Calculated properties

rSCAN run on ordered Sc0.5In0.5N (P3m1, No. 156) (remark: doubtful: it includes the strain energy of another functional's geometry) finished: formation energy = -1.02 eV/atom
optB88-vdW run on MoV2TaC4 (R3m) (remark: doubtful: it includes the strain energy of another functional's geometry) finished: formation energy = -0.45 eV/atom
PET-OMat-S (machine-learned potential) run on Ge2S2SeSn (P3m1, No. 156) finished: formation energy = -0.28 eV/atom
DFT (LDA) run on AsCdPSr2 (P21/m, No. 11) (remark: doubtful: it includes the strain energy of another functional's geometry) finished: formation energy = -0.88 eV/atom
MACE-MPA-0 (machine-learned potential) run on Lu3O12Sc3Ta (R3, No. 146) finished: formation energy = -3.56 eV/atom
r²SCAN+rVV10 run on Cd2OSe (Fdd2, No. 43) (remark: doubtful: it includes the strain energy of another functional's geometry) finished: formation energy = -0.92 eV/atom
DFT-r2SCAN run on In5N2PSb2 (Imm2, No. 44) finished: formation energy = 0.03 eV/atom
DFT-r2SCAN run on Mg3ZnO4 (C2/m) finished: formation energy = -2.61 eV/atom
SevenNet-l3i5 (machine-learned potential) run on NiPt2Zr (P4/mmm, No. 123) finished: formation energy = -0.85 eV/atom
DFT-HSE06 run on V3W5 (Im-3m, No. 229) (remark: doubtful: it includes the strain energy of another functional's geometry) finished: formation energy = -0.09 eV/atom
MS1 run on MgCd3Te3S (Cm) (remark: doubtful: it includes the strain energy of another functional's geometry) finished: formation energy = -0.64 eV/atom
MS1 run on AlAsPTl (R3m, No. 160) finished: formation energy = -0.20 eV/atom
PET-OMat-S (machine-learned potential) run on ordered AlSb0.5As0.5 (P-4m2, No. 115), periodic 2/2 multilayer finished: formation energy = -0.29 eV/atom
DFT-HSE06 run on AgIn3Sr2 (Cm, No. 8) (remark: doubtful: it includes the strain energy of another functional's geometry) finished: formation energy = -0.47 eV/atom
SCAN run on NiTa (P4/nmm, No. 129) (remark: doubtful: it includes the strain energy of another functional's geometry) finished: formation energy = -0.23 eV/atom
HSE06+D3(BJ) run on ordered NbS0.75Se1.25 (P3m1, No. 156) finished: formation energy = -1.07 eV/atom
DFT (LDA) run on GeSb2SeTe3 (R3m, No. 160) finished: formation energy = -0.13 eV/atom
SevenNet-0 (machine-learned potential) run on Ag2BO4Sc (I-4, No. 82) finished: formation energy = -1.81 eV/atom
r²SCAN+rVV10 run on GeMg2Mn2Si (Imma, No. 74) (remark: not the ground state) finished: formation energy = -0.26 eV/atom
DFT-r2SCAN run on K2O6RuTa (Fm-3m, No. 225) (remark: doubtful: the cells may be in different spin or electronic states, so their differences needn't come from the stated change) finished: formation energy = -2.14 eV/atom
DFT (LDA) run on Al2GaInSb4 (P-42m, No. 111) (remark: doubtful: it includes the strain energy of another functional's geometry) finished: formation energy = -0.11 eV/atom
DFT-PBEsol run on PbPd5 (R32, No. 155) finished: formation energy = -0.17 eV/atom
DFT-PBEsol run on Rh5Zn (Cmmm) finished: formation energy = -0.06 eV/atom
DFT-HSE06 run on AsGaIn2PSb (Cm, No. 8) finished: formation energy = -0.30 eV/atom
DFT-PBEsol run on Cs2GaO4Sc (P2/m, No. 10) finished: formation energy = -2.05 eV/atom
DFT-PBEsol run on CHf3MoN3 (Amm2, No. 38) finished: formation energy = -1.34 eV/atom
DFT-PBEsol run on B2HfIr2 (I4/mmm, No. 139) finished: formation energy = -0.69 eV/atom
DFT-r2SCAN run on SnO2 (Cc) finished: formation energy = -1.39 eV/atom [expt.: SnO2 (tetragonal, P42/mnm): formation enthalpy = -577.63 kJ/mol, or -1.9956 eV/atom (298 K)]
MACE-MPA-0 (machine-learned potential) run on ReW2 (Cmmm, No. 65) finished: formation energy = 0.05 eV/atom
SCAN run on NbSi4Ti4V (P4/m, No. 83) finished: formation energy = -0.75 eV/atom
DFT-r2SCAN run on Fe5W (P-62m, No. 189) finished: formation energy = 0.59 eV/atom
SevenNet-0 (machine-learned potential) run on MnAs2 (Pnnm) finished: formation energy = -0.29 eV/atom